First-principles data

Calculations on the barium hafnium zirconium oxide Ba2HfZrO6 in Fm-3m, #225 ((001)-plane biaxial strain: -2%) with BEEF-vdW yield a volume per atom of 15 Å³ per atom. With r2SCAN, we obtain for Hf3TaC2N2 in Cmmm a volume per atom of 12 Å³ per atom. Calculations on Ge2Pb3Sn in P3m1, #156 with LDA (remark: doubtful: it relaxed to a cell whose proportions differ from the given one's by over 8%) yield a volume per atom of 33 Å³ per atom. Calculations on BeZnS2 in R3m (-1.6% biaxial strain in the (0001) plane) with PBEsol yield a volume per atom of 16 Å³ per atom. With HSE06, we obtain for Ta6Cd3Ag intermetallic in Amm2, #38 a volume per atom of 19 Å³ per atom. Calculations on the titanium carbide Ti3C in Cmmm, #65 with r2SCAN yield a volume per atom of 14 Å³ per atom. Calculations on As2B4NP in P-4m2, #115 with SCAN yield a volume per atom of 11 Å³ per atom. With PET-OMat-S (machine-learned potential), we obtain for BiCdPSi in I2_12_12_1, #24 (+1.2% uniaxial deformation along [010]) a volume per atom of 28 Å³ per atom.